RPBE ΔSCF on r2SCAN+rVV10 geometries predicts that a surface Ru atom (bonded to 9 Ru, and to Cl of the adsorbate; 1.2 Å below the adsorbate-free surface's top heavy atom; one of 5 alike) beside reacted TiCl4 (split into Cl3Ti (on O and Ru) and Cl (on Ru)) on Ru(0001) with a quarter monolayer of atomic oxygen adsorbed at hcp hollows in a (2×2) arrangement (surface coverage 0.99 nm⁻²) (remark: its lab check passed, but had no case like this; other products may be lower) has a core-level Ru 3d5/2 binding energy (from the Fermi level, calibrated to one measured line) of 279.75 eV and a core-level Ru 3d5/2 binding-energy shift (relative to the substrate's own line) of -0.25 eV.